| Formula | Space group | System | Method | Remark | ΔE_overall per atom removed [eV] |
|---|---|---|---|---|---|
| amorphous AlOF | - | reaction Al* + 3 F* + 2 PMe3(g) → Al vacancy + AlF3(PMe3)2(g) at a top Al atom (originally bonded to 4 F and 2 O), in a rebuilt form of the surface, 1.39 nm² cell | HSE06-D3(BJ)//r²SCAN+rVV10 | not checked against measurements; one site of one small amorphous model | 2.98 |
| β-ZrF4(100) | - | reaction Zr* + 4 F* + 2 HCOOH(g) → Zr vacancy + ZrF2(HCOO)2(g) + 2 HF(g) at a top Zr atom (originally bonded to 6 F), 1.54 nm² cell | ωB97M-V//r²SCAN+rVV10 | r2SCAN+rVV10 missed its lab check on which materials etch | 3.83 |
| bulk InF3 | R-3c | etch reaction InF3(s) + 3 H2(g) → InH3(g) + 3 HF(g) | RPBE//r²SCAN+rVV10 | only r2SCAN+rVV10 has a lab check's verdict | 3.10 |
| ZnF2 surface with (110) orientation | - | reaction Zn* + 2 F* + HCl(g) → Zn vacancy + ZnFCl(g) + HF(g) at a top Zn atom (originally bonded to 5 F), 1.65 nm² supercell | rev-vdW-DF2//r²SCAN+rVV10 | r2SCAN+rVV10 missed its lab check on which materials etch | 2.48 |
| NiCl2(10-14) | - | reaction Ni* + 2 Cl* + H2O(g) → Ni vacancy + NiCl(OH)(g) + HCl(g) at a top Ni atom (originally bonded to 5 Cl), 1.44 nm² cell | r²SCAN+rVV10 | this method missed its lab check on which materials etch | 4.23 |
| a-HfF4 | - | reaction Hf* + 4 F* + 2 SiCl4(g) → Hf vacancy + HfF2Cl2(g) + 2 SiFCl3(g) at a top Hf atom (originally bonded to 6 F), 1.39 nm² supercell | ωB97M-V//r²SCAN+rVV10 | r2SCAN+rVV10 missed its lab check on which materials etch; one site of one small amorphous model | 2.37 |
| fluorinated beta-Ga2O3(010), 11.6 F/nm² | - | reaction Ga* + 3 F* + 2 SiH4(g) → Ga vacancy + GaH2F(g) + 2 SiH3F(g) at a top Ga atom (originally bonded to 3 F and 2 O), 1.37 nm² supercell | rev-vdW-DF2//r²SCAN+rVV10 | r2SCAN+rVV10 missed its lab check on which materials etch; the surface is metastable, as it has a lower form | 2.73 |
| surface-fluorinated rutile-type SnO2(110) with an areal F density of 9.3 nm⁻² | - | reaction Sn* + 4 F* + Hacac(g) → Sn vacancy + SnF3(acac)(g) + HF(g) at a top Sn atom (originally bonded to 5 O and 1 F), 1.29 nm² supercell | RPBE//r²SCAN+rVV10 | r2SCAN+rVV10 missed its lab check on which materials etch; sensitive to the slab's thickness | 2.53 |
| unmodified (10-10) surface of B4-type (wurtzite) ZnO | - | reaction Zn* + 2 HCl(g) + 2 NH3(g) → Zn vacancy holding 2 H + ZnCl2(NH3)2(g) at a top Zn atom (originally bonded to 3 O), 1.34 nm² supercell | HSE06-D3(BJ)//r²SCAN+rVV10 | not checked against measurements | -2.93 |
| (01-12) GaF3 at the fivefold site | - | reaction Ga* + 3 F* + 2 CH4(g) → Ga vacancy + GaF(CH3)2(g) + 2 HF(g) at a top Ga atom (originally bonded to 5 F), 2.01 nm² supercell | r²SCAN+rVV10 | this method missed its lab check on which materials etch | 6.38 |
| MgCl2(10-14) | - | reaction Mg* + 2 Cl* + 2 HNMe2(g) → Mg vacancy + Mg(NMe2)2(g) + 2 HCl(g) at a top Mg atom (originally bonded to 5 Cl), 1.56 nm² cell | r²SCAN+rVV10 | this method missed its lab check on which materials etch | 6.72 |
| LaF3 surface with (0001) orientation | - | reaction La* + 3 F* + SiH4(g) → La vacancy + LaHF2(g) + SiH3F(g) at a top La atom (originally bonded to 9 F), 1.33 nm² supercell | RPBE//r²SCAN+rVV10 | r2SCAN+rVV10 missed its lab check on which materials etch | 4.47 |
| bulk crystalline CoCl2 | R-3m | etch reaction CoCl2(s) + 2 NH3(g) → CoCl2(NH3)2(g) | r²SCAN+rVV10 | another spin state is close in energy | -0.05 |
| a-HfO2 surface, F surface density 6.7 nm⁻² | - | reaction Hf* + 4 F* + 2 HI(g) → Hf vacancy + HfF2I2(g) + 2 HF(g) at a top Hf atom (originally bonded to 5 F and 1 O), 1.19 nm² supercell | rev-vdW-DF2//r²SCAN+rVV10 | r2SCAN+rVV10 missed its lab check on which materials etch; one patch of a glass that a learned potential made; the surface is metastable, as it has a lower form | 4.13 |
| fluorinated α-Al2O3(0001), with 15.3 F per nm² | - | reaction Al* + 3 F* + 3 Ga(NMe2)3(g) → Al vacancy + Al(NMe2)3(g) + 3 GaF(NMe2)2(g) at a top Al atom (originally bonded to 3 O and 3 F), 1.37 nm² cell | r²SCAN+rVV10 | this method missed its lab check on which materials etch; the last uptake includes an O atom's return to its site | 5.83 |
| amorphous AlF3 | - | reaction Al* + 3 F* + 2 SiI4(g) → Al vacancy + AlFI2(g) + 2 SiFI3(g) at a top Al atom (originally bonded to 5 F), 1.39 nm² cell | RPBE//r²SCAN+rVV10 | r2SCAN+rVV10 missed its lab check on which materials etch; one site of one small amorphous model | 2.02 |
| F-terminated bixbyite In2O3(111) (3.4 F nm⁻²) | - | reaction In* + 3 F* + HCOOH(g) → In vacancy + InF2(HCOO)(g) + HF(g) at a top In atom (originally bonded to 3 O and 3 F), 1.78 nm² supercell | ωB97M-V//r²SCAN+rVV10 | r2SCAN+rVV10 missed its lab check on which materials etch | 6.06 |
| (100) ScF3 at the fivefold site | - | reaction Sc* + 3 F* + 3 HCOOH(g) → Sc vacancy + Sc(HCOO)3(g) + 3 HF(g) at a top Sc atom (originally bonded to 5 F), 1.62 nm² supercell | r²SCAN+rVV10 | this method missed its lab check on which materials etch; the vacancy's form may be peculiar to r2SCAN+rVV10 | 5.03 |
| α-PdCl2(110) | - | reaction Pd* + 2 Cl* + PMe3(g) → Pd vacancy + PdCl2(PMe3)(g) at a top Pd atom (originally bonded to 4 Cl), 1.55 nm² supercell | rev-vdW-DF2//r²SCAN+rVV10 | not checked against measurements | 1.54 |
| β-ZrF4(-111) | - | reaction Zr* + 4 F* + HI(g) → Zr vacancy + ZrF3I(g) + HF(g) at a top Zr atom (originally bonded to 6 F), 1.80 nm² cell | ωB97M-V//r²SCAN+rVV10 | r2SCAN+rVV10 missed its lab check on which materials etch | 3.09 |
| fluorinated monoclinic ZrO2(-111), with 18.0 F per nm² | - | reaction Zr* + 4 F* + 2 CH4(g) → Zr vacancy + ZrF2(CH3)2(g) + 2 HF(g) at a top Zr atom (originally bonded to already come out onto the surface, 6.4 Å from its site, and has 6 F), in a rebuilt form of the surface, 1.33 nm² cell | HSE06-D3(BJ)//r²SCAN+rVV10 | r2SCAN+rVV10 missed its lab check on which materials etch; the surface has many rebuilt forms, and lower ones may exist; the surface is metastable, as it has a lower form | 7.08 |
| bulk crystalline LiF | Fm-3m | etch reaction LiF(s) + 2 CO(g) → LiF(CO)2(g) | HSE06-D3(BJ)//r²SCAN+rVV10 | only r2SCAN+rVV10 has a lab check's verdict | 2.46 |
| Cu bulk | Fm-3m | etch reaction Cu(s) + Hacac(g) → Cu(acac)(g) + 0.5 H2(g) | rev-vdW-DF2//r²SCAN+rVV10 | only r2SCAN+rVV10 has a lab check's verdict | 2.24 |
| SrF2 surface with (111) orientation | - | reaction Sr* + 2 F* + 2 SiH4(g) → Sr vacancy + SrH2(g) + 2 SiH3F(g) at a top Sr atom (originally bonded to 7 F), 1.29 nm² supercell | RPBE//r²SCAN+rVV10 | r2SCAN+rVV10 missed its lab check on which materials etch | 7.53 |
| Co bulk | P63/mmc | etch reaction Co(s) + 2 HCl(g) + 2 PMe3(g) → CoCl2(PMe3)2(g) + H2(g) | rev-vdW-DF2//r²SCAN+rVV10 | only r2SCAN+rVV10 has a lab check's verdict; another spin state is close in energy | -1.36 |